Calculated properties

Si-terminated (112) slab of tetragonal MoSi<sub>2</sub> with Zr substituted at one Si site 0.5 Å below the surface, Zr relaxes off the site
functional: r2SCAN+rVV10 on rescaled rev-vdW-DF2 geometries
remark: the same calculation in rev-vdW-DF2 missed its lab check on pure metals
substitution energy of Zr for Si relative to bulk Zr and bulk Si: -0.31 eV
segregation energy relative to the equivalent site 4.4 Å below the surface (negative if this site is favored): -1.68 eV

Co/Si-terminated CoSi(100) with B at the transition state for inward diffusion, 1.3 B atoms/nm², between its most stable site up to 2.15 Å deep and that 2.15 to 4.3 Å deep
functional: rev-vdW-DF2
remark: the saddle leads to a state with a displaced host atom
Δr<sub>max</sub> (host atoms): 0.68 Å
elastic strain energy stored in the host lattice: 2.08 eV

Si<sub>36</sub>F<sub>8</sub>O<sub>68</sub> model of FSG (SiOF) containing 7 atom % F, one N2 molecule, at one cell's lowest site, centred 3.11 Å from the nearest atom of the undisturbed glass, closest contact N to F 3.07 Å
functional: r2SCAN+rVV10
remark: not checked against measurements; the glass is a bond-switching model
energy of solution from the gas phase (negative if energetically favourable): -0.30 eV
E<sub>sol</sub>(with ZPE) − E<sub>sol</sub>(without ZPE): 0.02 eV

barium titanate (BaTiO<sub>3</sub>) in P4mm, tetragonal perovskite structure, in shear on (010) along [001], other stresses relaxed
functional: DFT (PBEsol)
remark: in r2SCAN the structure is unstable, or nearly so, even before it's strained
τ<sub>true</sub> at shear strain γ = 12.2%: 9.97 GPa
τ<sub>true</sub> at shear strain γ = 14%: 10.4 GPa
τ<sub>true</sub> at shear strain γ = 15.8%: 10.2 GPa
τ<sub>true</sub> at shear strain γ = 17.5%: 9.30 GPa

electron-impact ion-pair formation from gas-phase AlHBr<sub>2</sub> giving AlBr<sub>2</sub>⁺ and H⁻
functional: CCSD(T)//ωB97X-D3(BJ)
remark: not checked against measurements
thermochemical threshold at 0 K: 10.34 eV

tungsten disilicide (WSi<sub>2</sub>) in I4/mmm, freestanding (001) thin film (t = 0.78 nm), 6 atomic layers, both faces Si-terminated and cut 1.29 Å above the next W layer, 300 K, current along [010], by projection on atomic spheres
functional: r2SCAN meta-GGA
proportion of the total ballistic conductance G<sub>bal</sub> in atomic plane 1 from the top (a plane of silicon): 8.3 %
proportion of the total ballistic conductance G<sub>bal</sub> in atomic plane 2 from the top (a plane of tungsten): 39.8 %
proportion of the total ballistic conductance G<sub>bal</sub> in atomic plane 3 from the top (a plane of silicon): 1.9 %

α-quartz silica, Ga–Ge defect pair (Ga<sub>Si</sub>–Ge<sub>Si</sub>), charge -1, atom: O with 1 Ge at 1.70 Å and 1 Ga at 1.83 Å, 1.7 Å from the defect
functional: r2SCAN ΔSCF
remark: such values missed their lab check
O 1s core-level shift relative to the perfect crystal: -2.31 eV
initial-state contribution to the O 1s core-level shift relative to the perfect crystal: -1.47 eV
final-state contribution to the O 1s core-level shift relative to the perfect crystal: -0.84 eV

IrCl(CO)<sub>3</sub> + Al(CH<sub>3</sub>)<sub>3</sub> → Ir(CH<sub>3</sub>)(CO)<sub>3</sub> + Al(CH<sub>3</sub>)<sub>2</sub>Cl (gas-phase ligand exchange)
functional: ωB97X-D3(BJ)
internuclear separation of the reacting Ir–Cl bond in the first reactant: 2.33 Å
Mayer bond index for the Ir-Cl bond that reacts in the first reactant: 0.75
Hirshfeld partial charge on the Ir atom of the first reactant: 0.00 e
d(Al–C) of the reacting bond in the second reactant: 1.96 Å
Mayer bond order of the second reactant's reacting aluminum–carbon bond: 1.05
charge on the aluminum centre in the second reactant by Hirshfeld partitioning: 0.59 e

gaseous bis(acetylacetonato)zinc (Zn(acac)2), C atom (bonded to 3 H and C; one of 4 alike), isolated molecule
functional: HSE06 ΔSCF on r2SCAN+rVV10 geometries
remark: its lab check passed, but lacked some of these elements
binding energy E<sub>b</sub> of the carbon 1s level with respect to the vacuum level on a scale anchored to one measured peak: 290.66 eV
C 1s chemical shift referenced to the carbon atom bonded to 4 H in the free CH<sub>4</sub> molecule: -0.18 eV

gas-phase reaction Hf(NHMe)(NMe2)3 → Hf(NMe2)3 + NHMe
functional: a collision-limit estimate on r2SCAN-D4//PBE0-D3(BJ)
remark: not checked against measurements
log10 of an upper bound on the high-pressure rate constant in s⁻¹ at 200 °C: -23.9
log10 of an upper bound on the high-pressure rate constant in s⁻¹ at 300 °C: -16.4
log10 of an upper bound on the high-pressure rate constant in s⁻¹ at 400 °C: -11.2

monoclinic hafnium oxide, F–H defect pair (F<sub>i</sub>–H<sub>i</sub>), charge +1, spin 1/2, about C1 symmetry
functional: PBEsol on HSE06 geometries
integrated spin density summed over all F sites: 0.09 electrons
integrated spin density summed over all H sites: 0.00 electrons
integrated spin density summed over all Hf sites: -0.01 electrons
integrated spin density summed over all O sites: 0.92 electrons

amorphous InGaZnO4 (cooled at 270 K/ps), O atom (bonded to 2 In, 1 Ga and 1 Zn; 2.78 Å from the defect) at an O vacancy holding one H (charge -1; as H on metal; the missing O was bonded to 1 In and 3 Zn; nearest metals In at 1.6 Å, In at 1.8 Å, Zn at 2.0 Å, Zn at 3.6 Å and In at 3.9 Å)
functional: r2SCAN meta-GGA
remark: not checked against measurements; a learned potential made the glass; metals trap two of the electrons, and in HSE06 such forms are almost never as stable as charge +1; includes a lasting rearrangement of the glass; without the cell's charged background, about 0.2 eV higher per unit of positive charge; with the core hole its sign may differ
initial-state O 1s binding energy relative to the average for oxygen in the defect-free film: 0.27 eV
initial-state chemical shift of the O 1s XPS binding energy from the same atom's defect-free value: 0.27 eV

amorphous multicomponent oxide with In, Ga and Zn cations in a mole ratio of 2:1:2, O atom (neighbours Zn at 1.98 Å (which has 4 O), Zn at 2.03 Å (4 O), In at 2.18 Å (6 O), In at 2.23 Å (6 O)), defect-free, quenched sample 2, 1 eV broadening, energy scale calibrated to ZnO's measured peak
functional: LAK with a full core hole on r2SCAN geometries
remark: not checked against measurements; a learned potential made the glass
oxygen K-edge photoabsorption cross section at peak 1 of 2: 0.99 Mb
σ<sub>abs</sub> at O K-edge peak 2 of 2: 0.92 Mb

R3m InGaZnO<sub>4</sub> with 2.78% of the O atoms replaced by H (1.4×10²¹ cm⁻³), crystal with Ga and Zn in separate layers, periodic array of neutral dopants, site beside 1 Ga and 3 Zn, at the undoped r2SCAN lattice, site symmetry m, no spin-orbit coupling
functional: HSE06 on r2SCAN geometries
remark: not checked against measurements
Fermi level relative to the conduction band minimum of the undoped host at the same electron concentration with a jellium background: 1.374 eV

zinc blende SiGe, P–H defect pair (P<sub>Si</sub>–H<sub>i</sub>), an ordered alloy, charge +1, spin 1/2, about C3v symmetry, nucleus: Si with 4 Ge at 2.38 to 2.40 Å, 6.57 Å from the atom with the most spin, mean of 3 alike
functional: r2SCAN on HSE06 geometries
remark: this charge is never the stable one
net unpaired spin inside the atomic Voronoi polyhedron: 0.008 electrons

amorphous In-Ga-Zn oxide (In:Ga:Zn = 2:1:1), In atom (bonded to 4 O; 3.79 Å from the defect) at an O vacancy (charge +2; the missing O was bonded to 2 In, 1 Ga and 1 Zn; nearest metals Zn at 2.2 Å, Ga at 2.4 Å, In at 2.4 Å, In at 2.6 Å and Zn at 3.5 Å)
functional: HSE06 on r2SCAN geometries
remark: such values missed their lab check, which had only other elements; a learned potential made the glass
C_Q (e²qQ/h) of ¹¹⁵In: -278 MHz

rhodium silicide (RhSi) in P2<sub>1</sub>3, freestanding 0.44-nm-diameter nanowire oriented along the [110] direction, 8 atoms per repeat, as Rh4Si4
functional: r2SCAN meta-GGA
remark: partly reconstructed from the ideal cut
N(E<sub>F</sub>): 0.806 states/(eV atom)

β-silicon nitride in P6<sub>3</sub>/m, C–C defect pair (C<sub>N</sub>–C<sub>Si</sub>), charge +1, C1 symmetry, local vibrational mode: the 2nd highest of 4, in a phonon gap
functional: r2SCAN meta-GGA
remark: the structure may be metastable in r2SCAN
fractional contribution to the mode's kinetic energy from the larger contributor of 2 nitrogen atoms 1.54 Å from the defect's carbon: 0.22
fraction of the mode's kinetic energy on an N atom 1.54 Å from the defect's C (smaller fraction of 2 such atoms): 0.13
E<sub>kin</sub>(atom)/E<sub>kin</sub>(mode) for the defect C nearest to N: 0.11
proportion of the vibrational mode's kinetic energy localised on the defect carbon lying closest to carbon: 0.10
normalized kinetic energy distribution (KED) weight in the mode for a neighboring N atom 1.84 Å away from the defect's C: 0.07
normalized kinetic energy distribution (KED) weight in the mode for a neighboring N atom 1.49 Å away from the defect's C: 0.07

(Al, F) co-doped rutile TiO<sub>2</sub> with 1 Al replacing Ti and 1 F replacing O in 8 formula units, lowest arrangement found, (101) film clamped to the lattice of SnO2, space group P1, the ideal rutile cell's axes
functional: DFT-LDA
remark: not checked against measurements; for one orientation of the dopants
lattice parameter along the a axis: 4.706 Å
lattice constant b: 4.725 Å
c-axis lattice constant: 2.888 Å
V/f.u.: 32.01 Å^3
largest departure of a unit-cell angle from 90°: 4.2 °

clean Al<sub>0.25</sub>Ga<sub>0.75</sub>N (10-10), reaction NH3(g) → NH2* + H* (dissociative adsorption; NH2 goes to the Ga atom and H to the N atom) at two bonded surface atoms (bare Ga and bare N), 1.29 nm² cell
functional: rev-vdW-DF2//r2SCAN+rVV10
remark: not checked against measurements; one random arrangement of the alloy; the adsorbed state is at another site
adsorption energy before reaction, E(adsorbed) − E(separated): -1.87 eV

pristine TiN(100), reaction ZrCl4 → ZrCl3* + Cl* at a full inhibitor layer of butanethiol (bound by BuSH → C4H9S* + ½ H2; 5.6 per nm²), less one molecule per cell,, 1.78 nm² cell, gas at 10 Pa
functional: transition-state theory on rev-vdW-DF2//r2SCAN+rVV10
remark: not checked against measurements; an unconfirmed saddle; its electronic state is in doubt; the inhibitors move aside, over an unknown barrier; the reference layer relaxed to a lower form; with estimated vibrations
base-10 logarithm of the unimolecular rate constant from the adsorbed state in s⁻¹ at 250 °C: -1.8

glassy Si<sub>2</sub>N<sub>2</sub>O, reaction Si-O + HBr → Si-Br + H-O of one molecule with one Si-O bond, at one 1.64 Å bond picked as typical, with the attacked Si bonded to 1 O and 3 N, and the leaving O to 2 Si at an angle of 126° to the bond
functional: transition-state theory on r2SCAN+rVV10
remark: not checked against measurements; a learned potential made the glass; the highest of 2 saddles; rough, as the saddle's unstable mode wasn't resolved; no tunnelling or back reaction
log10(A/s⁻¹) at 900 °C (ZPE term included in A): 11.9

amorphous multicomponent oxide with In, Ga and Zn cations in a mole ratio of 4:2:3, O atom (bonded to 2 In and 1 Zn; 2.97 Å from the defect) at interstitial H (charge +1; as a hydroxyl; nearest metals Ga at 2.4 Å, In at 2.7 Å, Ga at 2.8 Å, In at 2.8 Å and In at 2.8 Å)
functional: HSE06 on r2SCAN geometries
remark: such values missed their lab check; a learned potential made the glass
¹⁷O quadrupole coupling constant (C_Q): 6.25 MHz

the aqueous cleavage of the Si-P bond of SiH2(OH)-PH2 (a cluster model of phosphorus-doped silicon) by OH⁻, 3 further explicit waters, etchant at 1 mol/L, associative path
functional: ωB97M-V/SMD//B3LYP-D4
remark: this method missed its lab check
electronic energy ΔE of the product complex referenced to the free reactants: -137.3 kJ/mol

wurtzite zinc oxide, Cu–vacancy defect pair (Cu<sub>Zn</sub>–V<sub>Zn</sub>), charge 0, spin 3/2, about C1 symmetry, nucleus: Cu with 4 O at 1.82 to 1.94 Å, part of the defect and with the most spin
functional: r2SCAN on HSE06 geometries
remark: transition-metal guests' couplings missed their lab check; another electronic state than HSE06's; sensitive to the k-mesh; rough, as it's sensitive to the k-mesh; the orbital term is left out, and may be large
⁶³Cu anisotropic hyperfine constant b (A∥ = a + 2b): -19.0 MHz

gaseous Rh(N2)⁺, triplet, cation of: (dinitrogen)rhodium
functional: B2GP-PLYP-D3(BJ)//ωB97X-D3(BJ)
remark: the singlet is spin-contaminated, so the true gap is probably about twice this
electronic energy difference (singlet minus triplet): 0.44 eV

bare anatase TiO2(101), ordered monolayer of the carboxylic acid C19H38O2 (R-COOH → RCOO* + H*, R = octadecyl, H* on a surface anion), 2.58 molecules per nm², 1 per cell
functional: optB88-vdW on rev-vdW-DF2 geometries
remark: not checked against measurements
monolayer formation energy per molecule from the uncoated substrate and the vapor (negative values favorable): -3.42 eV

reaction Ir(Me-amd)(CO)2* → Ir(Me-amd)(CO)* + CO* on Al/Ir-terminated IrAl(110), Me-amd: N,N'-dimethylacetamidinate
functional: optB88-vdW//rev-vdW-DF2
remark: this method puts whole depositions too far uphill
energy of reaction with all species adsorbed separately: -0.71 eV

C2/m β-Ga<sub>2</sub>O<sub>3</sub> with 2.5% W substitution on the Ga sublattice (9.5×10²⁰ dopants/cm³), periodic array of neutral dopants, site beside 6 O, at the undoped r2SCAN lattice, no spin-orbit coupling
functional: LAK on r2SCAN geometries
remark: not checked against measurements; dopant states pin the Fermi level, so the carrier count is an estimate
W contribution to the conduction band minimum: 10 %
difference in conduction band edge energy between spin channels (minority minus majority): 0.029 eV

trinickel silicide (Ni<sub>3</sub>Si) in Pm-3m, vacancies created by randomly removing Ni atoms, 5.8 per 100 lattice sites, or 8% of the Ni sites
functional: DFT (PBEsol)
r.m.s. atomic displacement √⟨u²⟩ relative to the lattice sites: 0.07 Å
largest principal strain against the perfect crystal at equal volume (in any cell, uncertain by up to 2 points): 0.6 %

clean silicon (001) surface with a 2×1 reconstruction, reaction Ga (second layer) + Si (top layer) → Ga (top layer) + Si (second layer) (direct exchange between the top two layers; the two bonded atoms swap places directly, with no adatom or vacancy to help), 2.36 nm² cell
functional: transition-state theory on r2SCAN+rVV10
remark: not checked against measurements; a bare dimer is flat rather than buckled in some state; its electronic state is in doubt
log10 of k in 1/s for the activated step at a temperature of 400 °C: 3.7
log10 of k in 1/s for the activated step at a temperature of 600 °C: 5.9
log10 of k in 1/s for the activated step at a temperature of 800 °C: 7.3
log10 of k in 1/s for the activated step at a temperature of 1000 °C: 8.3

the aqueous cleavage of the Ge-O bond of GeCl(OH)2-OGeH3 (a cluster model of GeO2) by HCl, 3 further explicit waters, etchant at 1 mol/L, its parts already together, associative path
functional: ωB97M-V/SMD//B3LYP-D4
remark: this method missed its lab check
gas-phase ΔE<sub>el</sub> part of the activation Gibbs energy at 25 °C: -92.6 kJ/mol
continuum solvation contribution to the Gibbs energy of activation at 25 °C: 59.5 kJ/mol
vibrational zero-point term in the activation Gibbs energy at T = 25 °C: 11.5 kJ/mol
finite-temperature enthalpy correction to the Gibbs free energy barrier (without ZPVE) at 25 °C: -0.8 kJ/mol
activation entropy term −TΔS‡ at 25 °C: 54.9 kJ/mol